- HgGaAlO4 (R3m), (11-20) surface, 7.8 Å film: PBEsol surface energy 0.43 J/m2
- SrCa₃Pb₁₂ (No. 229), neutral Pb vacancy, 32-atom cell, from the pure elements: PET-MAD-S 1.6 (machine-learned potential) formation energy 0.71 eV
- TiO2 (P3221): LDA (remark: doubtful: it includes the strain energy of another functional's geometry) formation energy -3.22 eV/atom; vs measured: TiO2 (rutile, P42/mnm): formation enthalpy -944 kJ/mol, or -3.261 eV/atom (298 K)
- 3R-molybdenum diselenide (No. 160), freestanding sheet, 2 layers: PBE+D3(BJ) hole mass (harmonic mean over directions) 1.305 m_e